When the (40-1) facet of NbPtMoS7 in C2/m is calculated with r²SCAN+D4, the surface energy is 0.24 J/m².
When the (12-2) facet of MnFe4Ga in P-1 is calculated with DFT (r2SCAN), the surface energy is 2.04 J/m².
We ran DFT (r2SCAN) on the (310) surface of Cr3Si in Pm-3n and found that its surface energy is 2.54 J/m².
When the (120) facet of Ta4Ga2N in Pbam is calculated with r²SCAN+rVV10, the surface energy is 2.75 J/m².
We ran DFT (r2SCAN) on the (001) facet of stannite Cu2HgSnSe4 in I-42m and found that its surface energy is 0.28 J/m².
We ran DFT (r2SCAN) on the (11-21) facet of Zr9O2N4 in P-3c1 and found that its surface energy is 2.26 J/m².
When the (011) surface of AgInSeS in I212121 is calculated with DFT (r2SCAN), the surface energy is 0.37 J/m².
We ran r²SCAN+rVV10 on the (02-21) facet of Hg3In2Se5S in R3 (remark: perhaps lowered by a distortion) and found that its surface energy is 0.43 J/m².
When the (105) facet of BiZr2O2 in I4/mmm is calculated with r²SCAN+rVV10, the surface energy is 1.19 J/m².
We ran r²SCAN+rVV10 on the (103) surface of MgCdGe2As4 in I-4 and found that its surface energy is 0.82 J/m².
We ran DFT (r2SCAN) on the (20-21) surface of Rh2Ge3 in P63/mmc and found that its surface energy is 1.17 J/m².
When the (111) surface of Ti3Al2O in P4132 is calculated with DFT (r2SCAN), the surface energy is 2.03 J/m².